Simulation summary

crystal & space group & system & functional & remark & result \\
\hline
LiNbO3-type zinc metagermanate & - & rhodium on the germanium site, 1 out of 8 & r2SCAN & - & lattice parameter a 5.034 Å; cell parameter along the c axis 13.12 Å; mean dopant–neighbour distance over the 6 closest atoms 1.993 Å; change in average atomic volume 1.258 % \\
trigonal GeGaSbSe & P3m1 & isolated sheet, 2L & MS1 & - & calculated VBM–CBM gap 0.75 eV \\
tetragonal Mg$_3$Zn$_2$In & P4/mmm & - & HISS & - & DOS within ~0.2 eV of E$_F$ 0.288 states/eV per atom \\
rhombohedral Sn$_2$Si$_5$C$_6$Ge & R3m & nitrogen on the carbon site (site 4 of 6), 1 out of 18 & r2SCAN & - & DOS within ~0.4 eV of E$_F$ 0.117 states/eV per atom \\
cubic ScAuCuGa & F$\bar{4}$3m & (110) surface plane, 6.7 Å thick film & HSE06 & doubtful: it includes the strain energy of another functional's geometry & surface energy per unit area 1.24 J/m^2 \\
rhombohedral YRhAl$_4$Ge$_2$ & R$\bar{3}$m & - & HSE06 & - & calculated VBM–CBM gap 0.00 eV \\
rhombohedral Cd$_2$Zn$_3$S$_2$Se$_3$ & R3m & (11$\bar{2}$0) surface plane, 8.0 Å thick film & r2SCAN+D4 & - & ionization potential (IP) 6.06 eV \\
tetragonal Al$_2$SSe$_2$ & I4$_1$md & chlorine on the sulfur site, 1 out of 6 & PBEsol+SOC & doubtful & cell spin magnetic moment 0.112 μB; maximum site-projected spin moment 0.011 μB \\
tetragonal Hg$_2$SnSiAs$_4$ & I$\bar{4}$ & - & HISS & - & calculated VBM–CBM gap 0.23 eV \\
tetragonal TiRhPtZn & I$\bar{4}$m2 & (100) surface plane, 4.0 Å thick film & r2SCAN+SOC & - & DOS within ~0.2 eV of E$_F$ 0.691 states/eV per atom \\
tetragonal SrNi$_2$Si$_2$N & I4/mmm & neutral nickel vacancy, 30 atoms/cell & r2SCAN & - & average outward relaxation of the first-neighbor shell around the defect -0.060 Å; maximum change in position of a host atom 0.077 Å \\
FeSeS & P213 & - & HSE06 & - & lattice parameter a 5.608 Å; D$_{calc}$ 6.284 g/cm3; mean nearest-neighbour distance 2.264 Å; shortest interatomic distance 2.244 Å \\
α-niobium dioxide & - & neutral niobium vacancy (site 1 of 2), supercell size: 48 atoms, chemical potential limit: O-rich & r2SCAN & - & ΔE$_f$ -5.19 eV \\
β-tungsten diphosphide & - & antimony on the tungsten site, 1 out of 12 & HSE06 & - & DOS within ~0.4 eV of E$_F$ 0.177 states/eV per atom \\
orthorhombic NaTlO & Pmmn & - & r2SCANh & - & calculated largest spacing between adjacent energy levels near the Fermi level 1.410 eV; calculated energy of the lowest unoccupied state relative to the highest occupied state 1.410 eV \\
CsTiSeS2 & P-1 & - & PBEsol & - & lattice parameter a 6.242 Å; unit-cell parameter b 7.627 Å; cell parameter along the c axis 7.776 Å; D$_{calc}$ 3.553 g/cm3; mean nearest-neighbour distance 2.552 Å; shortest interatomic distance 2.281 Å \\
WPt6Au & P4/mmm & Ga substituting for Au, 1 in 4 & PBEsol & - & substitution energy -1.58 eV \\
MgCdSSe & P3m1 & As substituting for S (next to 3 Cd and 1 Mg), 1 in 8 & r2SCAN & doubtful: the moment doesn't fit the electron count, so bands are partly filled on this k-mesh & cell spin magnetic moment 0.778 μB; maximum site-projected spin moment 0.294 μB \\
tetragonal Sr$_2$SnO$_4$ (strontium orthostannate) & P4$_2$/ncm & silver on the strontium site, 1 out of 8 & r2SCAN & - & substitution energy 7.26 eV \\
Na2UO4 & Pbam & (100) surface, 8.5 Å film & PBEsol+U+D3(BJ) & - & surface energy per unit area 0.88 J/m^2 \\
half-Heusler TiPtGe & - & lutetium on the platinum site, 1 out of 8 & r2SCAN+D3(BJ)-ATM & - & cell spin magnetic moment 3 μB; maximum site-projected spin moment 1.236 μB \\
cubic HgZn$_3$S$_4$ & P$\bar{4}$3m & arsenic on the sulfur site, 1 out of 16 & PBEsol & - & calculated largest spacing between adjacent energy levels near the Fermi level 0.945 eV; calculated energy of the lowest unoccupied state relative to the highest occupied state 0.000 eV \\
monoclinic ScCr$_2$Te$_4$ & C2/m & (001) surface plane, 6.1 Å thick film & PBEsol+SOC & - & DOS within ~0.2 eV of E$_F$ 0.861 states/eV per atom; maximum site-projected spin moment 0.922 μB; largest orbital moment magnitude on any atom 0.006 μB \\
tetragonal Ti$_3$Ir$_2$Pd & P4/mmm & (110) surface plane, 8.1 Å thick film & PBEsol & - & DOS within ~0.2 eV of E$_F$ 1.035 states/eV per atom \\
trigonal Nb$_2$Ru & P$\bar{3}$m1 & - & HSE06 & - & calculated VBM–CBM gap 0.00 eV \\
Rh3Ga & - & (111) film, about 13 Å thick, with Pt for the outermost Ga & HSE12s & - & DOS within ~0.2 eV of E$_F$ 0.561 states/eV per atom \\
ZrSn3S5BrTe2 & P1 & middle pair & r2SCAN+SOC & - & DOS within ~0.4 eV of E$_F$ 0.245 states/eV per atom \\
monoclinic HfCl$_2$Br$_2$ & P2/c & selenium on the bromine site, 1 out of 12 & r2SCAN+D3(BJ) & - & calculated largest spacing between adjacent energy levels near the Fermi level 1.926 eV; calculated energy of the lowest unoccupied state relative to the highest occupied state 0.895 eV \\
GaVO4 & C2/m & (001) surface, 18.6 Å film & HISS & - & calculated E$_g$ (direct) 4.378 eV \\
trigonal HfNbCSn & P$\bar{3}$m1 & (11$\bar{2}$0) surface plane, 8.2 Å thick film & r2SCAN+SOC & - & calculated VBM–CBM gap 0.00 eV \\
trigonal Zr$_4$CN$_3$ & P$\bar{3}$m1 & (11$\bar{2}$0) surface plane, 6.4 Å thick film & r2SCAN & - & DOS within ~0.2 eV of E$_F$ 0.579 states/eV per atom \\
cubic CoSeS & P2$_1$3 & (001) surface plane, 5.6 Å thick film & r2SCAN & - & mean nearest-neighbour distance 2.262 Å; vertical distance between the film's topmost and bottommost nuclei 4.367 Å; shortest interatomic distance 2.222 Å \\